Computed values

ωB97X-D3(BJ) gives gaseous Nb(SiMe3)Cl4 (name: tetrachloro(trimethylsilyl)niobium) a Hirshfeld charge on the Nb atom of 0.61 e, a Hirshfeld charge on the trimethylsilyl ligand of 0.03 e, a least positive Hirshfeld charge on one Cl atom of -0.16 e and a most positive Hirshfeld charge on one Cl atom of -0.15 e.

ωB97X-D3(BJ) predicts that gaseous NbF5(PMe3)⁻ (doublet, anion of: pentafluoro(trimethylphosphine)niobium) has a Hirshfeld charge on the Nb atom of 0.67 e, a least positive Hirshfeld charge on one F atom of -0.40 e, a most positive Hirshfeld charge on one F atom of -0.32 e, a Hirshfeld charge on the trimethylphosphine ligand of 0.13 e, a Hirshfeld spin population on the Nb atom of 0.77 and a lowest Hirshfeld spin population on one F atom of 0.00.